Simulation summary

CH3N(CH3)CHCN(CH3)CH3 on Co(0001) by rev-vdW-DF2 -> q_Bader(ads) -0.50 e, ΔWF on adsorption, 0.85 nm² per adsorbate -1.75 eV, highest unscaled harmonic adsorbate frequency ω_max 3025 cm^-1
Al3Sc (Pm-3m) by PBEsol + defect scattering theory (remark: not checked against measurements; this defect holds the excess only below a site fraction of about 3e-09 at 400 °C) -> dilute-limit residual resistivity increase per at.% of excess Sc, off-stoichiometry accommodated by vacancies on the Al sublattice 43.6 μΩ·cm
gaseous Mo(O2CH)2⁺, quartet, cation of: bis(formato)molybdenum by ωB97X-D3(BJ) -> minimum center–ligand bond length r(Mo–O) 2.007 Å, maximum centre-to-ligand Mo–O distance 2.107 Å, smallest oxygen–molybdenum–oxygen angle 63 °, largest oxygen–molybdenum–oxygen bond angle 177 °
Al(CH3CH(CH2)CH3)2(acac)* → Al(CH3CH(CH2)CH3)(acac)* + CH3CH(CH2)CH3* on the Al/Ir-terminated IrAl(110) surface, acac: acetylacetonate by RPBE//rev-vdW-DF2 (remark: this method puts whole depositions too far uphill) -> energy of reaction with all species adsorbed separately -1.01 eV
ferroelectric o-phase (Pca21) ZrO2 (001) layer between two grounded Pd (111) contacts, 8 cation planes thick, fcc Pd strained to fit the film, abrupt single-domain model, polarization counted from cubic fluorite by HSE06 band edges on the r2SCAN+rVV10 line-up (remark: this method missed its lab check; the electrode is strained by up to 5.9%) -> conduction-band offset from the electrode Fermi level (P away from the interface) 2.69 eV, Φn (P pointing toward the interface) 3.03 eV, Schottky barrier for holes ΦBp (P away from the contact) 2.85 eV, p-type Schottky barrier with polarisation pointing towards the interface 2.51 eV
La-substituted wurtzite Al0.75Sc0.25N (16.7% cation-site substitution), (0001) film at +2% biaxial strain, one quasi-random Al28Sc12La8N48 cell by GGA-PBEsol (remark: the same calculation in r2SCAN+rVV10 missed its lab check) -> high-frequency dielectric constant perpendicular to the c axis 6.26, ε∞,∥ 6.44
amorphous phase of In-Ga-Zn-O with 1:3:6 cation stoichiometry, Ga atom (bonded to 4 O; 3.03 Å from the defect) at interstitial H (charge -1; as H on metal; nearest metals Ga at 1.6 Å, In at 2.4 Å, Zn at 2.9 Å, Ga at 2.9 Å and Ga at 3.0 Å) by HSE06 on r2SCAN geometries (remark: such values missed their lab check; a learned potential made the glass; usually not the lowest form at this charge) -> ⁷¹Ga quadrupolar coupling constant C_Q -29.4 MHz
CCCC* → 2 C2* on the Si-terminated IrSi(011) surface (b < a < c) by harmonic transition-state theory on optB88-vdW//rev-vdW-DF2 (remark: the same calculation in rev-vdW-DF2 missed its lab check on barriers) -> log10 of the forward rate constant in s⁻¹ at 200 °C -4.2, log10 of the forward rate constant in s⁻¹ at 300 °C -1.3, log10 of the forward rate constant in s⁻¹ at 400 °C 0.7, log10 of the reverse rate constant in s⁻¹ at 300 °C, per site at unit coverages 3.0